transition-state theory on ωB97M-V//r2SCAN+rVV10 with a CCSD(T) cluster correction predicts that the reaction Cl* + H* → HCl(g) (recombinative desorption; both atoms leave one Si atom) with both atoms from the first of two neighbouring top atoms that aren't dimerised (SiH-Cl and SiH-H) on otherwise H-covered silicon(001)-2×1, strained by −3.0% in-plane (A = 2.22 nm² per surface cell) (remark: r2SCAN+rVV10 missed its lab check on barriers) has a log10 of the rate constant of crossing the barrier in s⁻¹ (400 °C) of -7.1, a log10 of the rate constant of crossing the barrier in s⁻¹ (600 °C) of -2.3, a log10 of the rate constant of crossing the barrier in s⁻¹ (800 °C) of 0.8 and a log10 of the rate constant of crossing the barrier in s⁻¹ (1000 °C) of 2.9.
transition-state theory on ωB97M-V//r2SCAN+rVV10 with a CCSD(T) cluster correction gives the reaction O-SiH2(NHtBu)* + H2O + H2O → O-SiH2(OH)* + tBuNH2 + H2O (co-reactant's ligand exchange; following O-H* + SiH2(NHtBu)2 → O-SiH2(NHtBu)* + tBuNH2; the grafted Si is bonded to one O of the surface) on OH-terminated α-cristobalite SiO2(101), 4.9 single SiOH/nm² (A = 1.63 nm² per surface cell) (remark: r2SCAN+rVV10 missed its lab check on barriers; a higher saddle may lie on the way; a lower path may exist; the products lie above the transition state) a log10 of the rate constant of crossing the barrier in s⁻¹ (from the adsorbed state, 100 °C) of -2.0, a log10 of the rate constant of crossing the barrier in s⁻¹ (from the adsorbed state, 200 °C) of 0.8, a log10 of the rate constant of crossing the barrier in s⁻¹ (from the adsorbed state, 300 °C) of 2.6 and a log10 of the rate constant of crossing the barrier in s⁻¹ (from the adsorbed state, 400 °C) of 3.9.
transition-state theory on r2SCAN+rVV10 gives the reaction Si2H6(g) → SiH3* + SiH3* (dissociative adsorption; SiH3 goes to the Si atom and SiH3 to the Ge atom) at two neighbouring rebonded atoms at a step's foot (bare Si and bare Ge) on otherwise H-covered Si(001)-2×1 with rebonded SB steps (4.73 nm² cell) (remark: this method missed its lab check on barriers) a log10 of the rate constant of crossing the barrier in s⁻¹ (from the adsorbed state, 800 °C) of 10.5 and a log10 of the rate constant of crossing the barrier in s⁻¹ (from the adsorbed state, 1000 °C) of 10.8.